First-principles data

We ran r2SCAN+rVV10 with HSE06 band edges on Sc₅Ge₃(0001)/CaZn₂P₂(0001) (remark: this method failed a lab check: a barrier's change between two metals on one substrate) and found that its Schottky barrier height for electrons is 0.604 eV and its Schottky barrier height for holes is 0.893 eV. When Pt2Si on BP(110) is calculated with r2SCAN with HSE06 band edges (remark: this method failed a lab check: a barrier's change between two contacts on one III–V crystal; this method failed a lab check: a barrier's change between two nitrides or other such compounds on Si or Ge), the Schottky barrier height for electrons is 1.29 eV and the Schottky barrier height for holes is 0.657 eV. We ran r2SCAN+rVV10 with HSE06 band edges on Pd₅B₂(100)/lithium peroxide (112̄0) (remark: this method failed a lab check: a barrier's change between two metals on one substrate) and found that its Schottky barrier height for electrons is 2.33 eV and its Schottky barrier height for holes is 2.04 eV. We ran r2SCAN+rVV10 with HSE06 band edges on PrHg(100)/lithium fluoride (100) (remark: this method failed a lab check: a barrier's change between two metals on one substrate; 4f levels left out) and found that its Schottky barrier height for electrons is 3.58 eV and its Schottky barrier height for holes is 8.27 eV. When ruthenium aluminide (110) on potassium chloride (110) is calculated with r2SCAN+rVV10 with HSE06 band edges, the Schottky barrier height for electrons is 2.40 eV. When ScPt₃(100)/Bi₂GeO₅(100), fit 2 is calculated with r2SCAN+rVV10 with HSE06 band edges (remark: this method failed a lab check: a barrier's change between two metals on one substrate), the Schottky barrier height for electrons is 0.948 eV and the Schottky barrier height for holes is 2.58 eV. We ran r2SCAN+rVV10 with HSE06 band edges on Fm-3m TiC(100) on Pm-3m SrTiO3(100) (remark: this method failed a lab check: a barrier's change between two metals on one substrate) and found that its Schottky barrier height for electrons is 0.543 eV and its Schottky barrier height for holes is 2.79 eV. We ran r2SCAN+rVV10 with HSE06 band edges on TmTl(110)/SrZn₂As₂(0001) (remark: this method failed a lab check: a barrier's change between two metals on one substrate; 4f levels left out) and found that its Schottky barrier height for electrons is 0.710 eV and its Schottky barrier height for holes is 0.377 eV. We ran r2SCAN+rVV10 with HSE06 band edges on NbIr₃(100)/KGa₃(112) (remark: this method failed a lab check: a barrier's change between two metals on one substrate) and found that its Schottky barrier height for electrons is 0.487 eV and its Schottky barrier height for holes is 0.0321 eV. We ran r2SCAN+rVV10 with HSE06 band edges on strontium(101̄1)/CaZn₂As₂(101̄1) (remark: this method failed a lab check: a barrier's change between two metals on one substrate) and found that its Schottky barrier height for electrons is 0.811 eV and its Schottky barrier height for holes is 0.402 eV. We ran r2SCAN+rVV10 with HSE06 band edges on I4/mmm MoSi2(110) on P63/mmc InSe(0001) (remark: this method failed a lab check: a barrier's change between two metals on one substrate) and found that its Schottky barrier height for electrons is -0.138 eV and its Schottky barrier height for holes is 1.26 eV. When Ba₂Nb₅O₉(001)/indium antimonide (100) is calculated with r2SCAN+rVV10 with HSE06 band edges (remark: this method failed a lab check: a barrier's change between two metals on one substrate), the Schottky barrier height for electrons is -0.371 eV and the Schottky barrier height for holes is 0.459 eV.